The (10-10) surface of V2GaC in P63/mmc (12.6 Å thick film) was studied in HISS (remark: doubtful: it includes the strain energy of another functional's geometry), where its surface energy σ equals 3.29 J m⁻². Rb2KCu3As2 in R-3m was studied in PBEsol, where its bulk modulus B0 equals 25 GPa. Rb2AgRhCl6 in P-3m1 was studied in r2SCAN+D3(BJ)-ATM, where its direction-averaged hole mass mh (harmonic mean) equals 2.460 mₑ. A 2D slab of TaSn3S4Se4 in Pm (layer count 2) was studied in HISS (remark: doubtful), where its work function φ equals 5.53 eV. Within HSE06, the (100) surface of K2NaSbO4 in I-4 (6.1 Å film) is found to have a calculated minimum vertical band gap of 4.502 eV. WGe2 (tungsten digermanide) in Cmcm was studied in r²SCAN, where its mean atomic volume equals 15.4 Å3/atom. Ba2CdP2 in Ibam was studied in PET-OMat-S (machine-learned potential), where its Debye characteristic temperature from elastic data equals 190.1 K. The (11-20) surface of TiPdGe in P-6m2 (10.6 Å film) was studied in LDA, where its work function φ equals 4.70 eV. Within r²SCAN, Ca6AgGa5 in Cmmm is found to have an average DOS within approximately ±0.4 eV of the Fermi level of 0.469 states/eV per atom. Within r²SCAN, the (001) surface of Hf2Zr2Nb3N7 in C2/m (14.0 Å film) is found to have a surface energy σ of 2.14 J m⁻². 1T-TaS2 in P-3m1 was studied in r²SCAN (remark: doubtful: it includes the strain energy of another functional's geometry), where its formation energy from the elements equals -1.18 eV per atom. Measurements on TaS2 (phase not stated) find a formation enthalpy of -84.6 kcal/mol (298 K). Within PBEsol, Mg3La3Pd2In in P-62m is found to have a wavenumber of the lowest-lying optical phonon at the Brillouin zone centre (negative if imaginary) of 69.94 cm-1. Within optB88-vdW, the (100) surface of LaPtGa2 in Cmcm (8.7 Å thick film) (remark: doubtful: it includes the strain energy of another functional's geometry) is found to have a surface energy σ of 1.30 J m⁻². In substituting for Zr (15-fold site) in Mn5Si3-type Zr5Si3 in P63/mcm (1 in 20) was studied in PET-MAD-S 1.6 (machine-learned potential), where its ΔE_sub equals 1.58 eV. The point defect V_Co^{0} in InCoF6 in R-3 (32-atom simulation cell) was studied in r²SCAN, where its DOS spin polarization near EF equals -72.70 %, its total spin moment per cell equals 15 μ_B and its max. atomic spin moment ms equals 3.394 μ_B. Within PBEsol, SbAuF6 in P-1 is found to have a calculated largest spacing between adjacent energy levels near the Fermi level of 1.423 eV and a calculated energy separation between the highest filled and lowest empty states of 1.423 eV. Within PBEsol, Fe3Ni5 in Cmmm is found to have a net spin moment of 1.38 Bohr magnetons per atom. Ba5Pt2In in Fmmm was studied in HSE06, where its average DOS within approximately ±0.4 eV of the Fermi level equals 0.602 states/eV per atom. Within WC, the (100) surface of PbSn2Te3 in Immm (4.5 Å thick film) (remark: doubtful: it includes the strain energy of another functional's geometry) is found to have a surface energy σ of 0.30 J m⁻². GaAl7Sb7As in Pmm2 was studied in HSE06, where its mean atomic volume equals 28.5 Å3/atom. Within PBEsol, a 2D slab of WMoSeTe3 (remark: doubtful) is found to have a CBM depth below vacuum of 3.88 eV. The point defect Mn_Nb in NbS (niobium monosulfide) in P-3m1 (sublattice concentration 1/18) was studied in PBEsol, where its average DOS within approximately ±0.4 eV of the Fermi level equals 0.591 states/eV per atom, its DOS spin polarization near EF equals -3.57 %, its total spin moment per cell equals 3.469 μ_B and its max. atomic spin moment ms equals 3.224 μ_B. Ti3Ni4 in R-3 was studied in r²SCAN, where its average DOS within approximately ±0.4 eV of the Fermi level equals 0.782 states/eV per atom. Within r²SCAN, the (10-10) surface of Sr2CaAg6 in P6/mmm (21.2 Å thick film) is found to have a work function φ of 3.32 eV. Within PBEsol, the point defect Ni_Hg in stannite-type Cu2HgGeS4 (sublattice concentration 1/4) (remark: doubtful: the moment doesn't fit the electron count, so bands are partly filled on this k-mesh) is found to have a total spin moment per cell of 1.191 μ_B and a max. atomic spin moment ms of 0.684 μ_B. The (11-20) surface of Ta2VC2 in R-3m (7.7 Å thick film) was studied in PET-OMAD-S (machine-learned potential), where its surface energy σ equals 3.50 J m⁻². Within r2SCAN+D3(BJ), the point defect V_S^{0} (site 2 of 2) in In6TeS2Se3 in Cm (36-atom simulation cell) is found to have an avg. 1NN radial relaxation around the defect (+ outward, − inward) of -0.275 angstrom and a maximum displacement of a host atom from its unrelaxed position of 0.448 angstrom. Nb2MoRu4Ag in P4/mmm was studied in rev-vdW-DF2, where its average DOS within approximately ±0.4 eV of the Fermi level equals 0.768 states/eV per atom. Within HSE06+D3, InGa3TeSe2S in Pm is found to have a crystallographic density Dx of 4.974 g/cc, an average nearest-neighbour interatomic distance of 2.474 angstrom, a cell length a of 6.666 angstrom, a b of 3.849 angstrom, a lattice parameter c of 16.70 angstrom and an interaxial angle β in the conventional cell of 90.84 °. Within PBEsol, the (101) surface of Nb5Ir4Rh in P4/mmm (11.2 Å thick film) is found to have an average DOS within approximately ±0.2 eV of the Fermi level of 0.834 states/eV per atom. Within r²SCAN, Au substituting for Si in Y5Si3 in P63/mcm (1 in 12) is found to have a cell length a of 8.462 angstrom, a lattice parameter c of 6.420 angstrom, a ⟨d⟩ from the doped site to its 11 NNs of 3.229 angstrom and a relative variation of the volume per atom of 0.653 %. Within r²SCAN, the (100) surface of Y2Ag2Sn in P4/mbm (11.4 Å thick film) is found to have an average nearest-neighbour interatomic distance of 2.914 angstrom, a distance between the top and bottom atomic planes of the slab of 10.09 angstrom and a minimum distance between any two atoms of 2.773 angstrom.